| Formula | Method | Remark | Phonon heat capacity Cv(500 K) in the harmonic approximation [J/(g K)] | Phonon heat capacity Cv(600 K) in the harmonic approximation [J/(g K)] |
|---|---|---|---|---|
| a-ZnWGeOx (Zn:W:Ge = 69:19:12) | r2SCAN+rVV10 | a learned potential made the glass | 0.493 | 0.509 |